Calculated properties

| Crystal | Space group | Case | Theory | Surface oxygen vacancy formation energy [eV] |
|---|---|---|---|---|
| wolframite-type MnMoO₄ | P2/c, monoclinic | - | r2SCAN+U | 3.75 |
| Mn13Ga4Ge2Sb2O28 | C2/m | - | r2SCAN+U | 4.26 |
| MgMo2O4 | Fd-3m | element: O, face: (1 1 1), u: Mo 0 | r2SCAN+U with 0 eV on Mo | 4.86 |
| Ni2GeO4 | Fd-3m | - | r2SCAN+U | 2.48 |
| monoclinic SrBiO₃ | P2₁/c, monoclinic | element: O, face: (0 0 1) | r2SCAN | 1.66 |
| UO3 | Pm-3m | - | r2SCAN | 2.46 |
| orthorhombic MnNb₂O₆ | Pbcn, orthorhombic | - | r2SCAN+U | 5.46 |
| calcite-type FeBO₃ | - | - | r2SCAN+U | 2.18 |
| hexagonal CoO | - | - | r2SCAN+U | 4.00 |
| BaNi4O8 | R-3m | - | r2SCAN+U | 1.17 |
| orthorhombic BaY₂CoO₅ | Pnma, orthorhombic | - | r2SCAN+U | 3.58 |